Cs$_2$LiRhI$_6$ (space group P$\bar{3}$m1) / r2SCAN+rVV10 / electron density of states mass: 3.0 m_e / effective density of conduction states at 300 K: 1.3e+20 per cm³ / distance to the next conduction band: 0.42 eV / hole mass: 1.3 m_e / hole density of states mass: 1.3 m_e / effective density of valence states at 300 K: 3.5e+19 per cm³
CsNa$_2$Sb (space group Pmmn) / r2SCAN+rVV10 / electron density of states mass: 0.16 m_e / effective density of conduction states at 300 K: 1.7e+18 per cm³ / distance to the next conduction band: 0.50 eV / hole mass: 0.98 m_e / hole density of states mass: 2.7 m_e / effective density of valence states at 300 K: 1.1e+20 per cm³
EuO12P4Rb2 (space group I-4) / r2SCAN / electron density of states mass: 0.34 m_e / effective density of conduction states at 300 K: 5.1e+18 per cm³ / distance to the next conduction band of its spin: 1.36 eV / distance to the conduction bottom of the other spin: 0.06 eV / hole density of states mass: 30 m_e / effective density of valence states at 300 K: 4.1e+21 per cm³
Mg$_2$Zn$_2$As$_3$ (space group C2/m) / r2SCAN / electron density of states mass: 0.30 m_e / effective density of conduction states at 300 K: 4e+18 per cm³ / distance to the next conduction band: 0.81 eV / hole mass: 0.47 m_e / hole density of states mass: 1.4 m_e / effective density of valence states at 300 K: 4.3e+19 per cm³
K2EuSiSe5 (space group P21/c) / r2SCAN+rVV10 / electron density of states mass: 2.1 m_e / effective density of conduction states at 300 K: 7.9e+19 per cm³ / distance to the next conduction band of its spin: 0.00 eV / distance to the conduction bottom of the other spin: 0.03 eV / hole density of states mass: 26 m_e / effective density of valence states at 300 K: 3.3e+21 per cm³
CdRuTeO6 (space group P-31c) / r2SCAN / electron density of states mass: 3.8 m_e / effective density of conduction states at 300 K: 1.8e+20 per cm³ / distance to the next conduction band of its spin: 0.38 eV / hole mass: 3.5 m_e / hole density of states mass: 12 m_e / effective density of valence states at 300 K: 1e+21 per cm³
TlLaSeS (space group R3m) / r2SCAN+rVV10 / electron density of states mass: 5.4 m_e / effective density of conduction states at 300 K: 3.1e+20 per cm³ / distance to the next conduction band: 0.20 eV / hole mass: 0.41 m_e / hole density of states mass: 0.42 m_e / effective density of valence states at 300 K: 6.8e+18 per cm³
KNa2NpI6 (space group R3) / r2SCAN+rVV10 / electron density of states mass: 19 m_e / effective density of conduction states at 300 K: 2.1e+21 per cm³ / distance to the next conduction band of its spin: 0.06 eV / distance to the conduction bottom of the other spin: 0.81 eV / hole mass: 11 m_e / hole density of states mass: 4.9 m_e